Compound, Space group, lab value, Functional, Result
Gd2MgSn2 intermetallic, P4/mbm, -, r²SCAN, magnetic moment 0.00 μB/atom
ordered NiSe1.5S0.5, R-3, -, r²SCAN+rVV10, bulk modulus 84 GPa
sodium vanadium oxide Na5V3O8, P1, -, r²SCAN+rVV10, density 3.92 g/cm³; energy above competing phases 73 meV/atom; cohesive energy 5.03 eV/atom
dirhenium decachloride, I4/m, ReCl5 (P21/c): density = 3.98 g/cm³, r²SCAN+rVV10, density 4.14 g/cm³; energy above competing phases 115 meV/atom; cohesive energy 3.17 eV/atom